Calculated properties

Within HSE06+D3, the lanthanum osmium antimonide LaOs4Sb12 in Im-3 is found to have a volume per atom of 23 Å^3/atom.